DFT results

A pair made of Zr incorporated on the Al sublattice and an interstitial H atom (Zr_{Al}–H_{i}) in alpha-aluminum oxide (charge +1, spin 1/2, about C1 symmetry, nucleus: O with 1 H at 1.59 Å and 4 Al at 1.90 to 2.04 Å, 1.59 Å from the atom with the most spin) was studied in r2SCAN on HSE06 geometries (remark: this charge is never the stable one; in a test radical the isotropic part was over 25% off the all-electron value), where its isotropic hyperfine parameter a for ¹⁷O equals -97.1 MHz and its ¹⁷O anisotropic HFCC A_aniso (A∥ = A_iso + 2A_aniso) equals -27.7 MHz.
A pair made of Ga incorporated on the Mg sublattice and Sc incorporated on the Mg sublattice (GaMg–ScMg) in magnesium oxide (charge -1, spin 1/2, about C2v symmetry, nucleus: O with 5 Mg at 2.04 to 2.15 Å and 1 Ga at 2.19 Å, 4.54 Å from the atom with the most spin, mean of 2 alike) was studied in PBEsol on HSE06 geometries (remark: not a gapped ground state in this method), where its isotropic hyperfine parameter a for ¹⁷O equals -0.33 MHz, its ¹⁷O anisotropic HFCC A_aniso (A∥ = A_iso + 2A_aniso) equals 0.67 MHz, its oxygen-17 quadrupole coupling constant (QCC) equals -0.96 MHz and its spin-up minus spin-down electron count in the atom's Voronoi cell equals -0.003 electrons.
A pair made of N incorporated on the O sublattice and S incorporated on the O sublattice (NO–SO) in monoclinic hafnia (charge 0, spin 1/2, on the O site with 4 Hf at a mean 2.20 Å and the O site with 3 Hf at a mean 2.08 Å, about C1 symmetry, nucleus: O with 3 Hf at 2.02 to 2.23 Å, 4.86 Å from the atom with the most spin) was studied in DD-PBE0 on HSE06 geometries (remark: this charge is never the stable one), where its isotropic hyperfine parameter a for ¹⁷O equals -6.10 MHz, its ¹⁷O anisotropic HFCC A_aniso (A∥ = A_iso + 2A_aniso) equals -4.37 MHz, its oxygen-17 quadrupole coupling constant (QCC) equals 0.93 MHz and its spin-up minus spin-down electron count in the atom's Voronoi cell equals 0.027 electrons.
Within DD-PBE0 on HSE06 geometries, Mg on Zr's site next to Ti on Zr's site in monoclinic ZrO2 (P21/c) (charge -1, spin 1/2, about C1 symmetry, nucleus: O with 3 Zr at 2.03 to 2.18 Å, 2.93 Å from the atom with the most spin) (remark: this charge is never the stable one) is found to have an isotropic hyperfine parameter a for ¹⁷O of -3.39 MHz, a ¹⁷O anisotropic HFCC A_aniso (A∥ = A_iso + 2A_aniso) of -4.35 MHz, an oxygen-17 quadrupole coupling constant (QCC) of -0.89 MHz and a spin-up minus spin-down electron count in the atom's Voronoi cell of 0.024 electrons.
A pair made of N incorporated on the O sublattice and an interstitial H atom (N_{O}–H_{i}) in α-quartz germania (P3_121) (charge +1, spin 1/2, about C1 symmetry, nucleus: O with 2 Ge at 1.74 to 1.75 Å, 3.27 Å from the atom with the most spin) was studied in r2SCAN on HSE06 geometries (remark: in a test radical the isotropic part was over 25% off the all-electron value), where its isotropic hyperfine parameter a for ¹⁷O equals -4.24 MHz and its ¹⁷O anisotropic HFCC A_aniso (A∥ = A_iso + 2A_aniso) equals -1.97 MHz.
Within r2SCAN on HSE06 geometries, Pt incorporated on the Hf sublattice (PtHf) in ordered Hf0.5Zr0.5O2 (Pc) (polar orthorhombic phase, Hf and Zr in alternate (001) planes, charge -1, spin 1/2, about C1 symmetry, nucleus: O with 1 Pt at 2.07 Å, 2 Zr at 2.18 to 2.27 Å and 1 Hf at 2.26 Å, 2.07 Å from the atom with the most spin) (remark: in a test radical the isotropic part was over 25% off the all-electron value) is found to have an isotropic hyperfine parameter a for ¹⁷O of -7.94 MHz and a ¹⁷O anisotropic HFCC A_aniso (A∥ = A_iso + 2A_aniso) of -2.28 MHz.
A pair made of S incorporated on the O sublattice and Sn incorporated on the Si sublattice (SO–SnSi) in alpha-quartz silica (charge -1, spin 1/2, about C1 symmetry, nucleus: O with 2 Si at 1.61 Å, 3.33 Å from the atom with the most spin) was studied in r2SCAN on HSE06 geometries (remark: in a test radical the isotropic part was over 25% off the all-electron value), where its isotropic hyperfine parameter a for ¹⁷O equals -21.7 MHz and its ¹⁷O anisotropic HFCC A_aniso (A∥ = A_iso + 2A_aniso) equals -2.00 MHz.
Within DD-PBE0 on HSE06 geometries, W incorporated on the Ti sublattice (WTi) in tetragonal STO (I4/mcm) (charge +1, spin 1/2, about C1 symmetry, nucleus: O with 1 W at 1.94 Å, 1 Ti at 2.03 Å and 2 Sr at 2.73 to 2.77 Å, 1.94 Å from the atom with the most spin) (remark: some of the distortion may be the host's own) is found to have an isotropic hyperfine parameter a for ¹⁷O of 1.40 MHz, a ¹⁷O anisotropic HFCC A_aniso (A∥ = A_iso + 2A_aniso) of -4.05 MHz, an oxygen-17 quadrupole coupling constant (QCC) of -1.53 MHz and a spin-up minus spin-down electron count in the atom's Voronoi cell of 0.035 electrons.